First-principles data

Within LAK on r²SCAN geometries, an O atom (bonded to 2 In and 1 Ga at 1.87 to 2.15 Å) in low-density amorphous InGaZnO4 (4.75 g/cm³) (melt-quench model no. 8, without defects) (remark: such values missed their lab check; a learned potential made the glass) is found to have a ¹⁷O QCC (C_Q) of 4.55 MHz.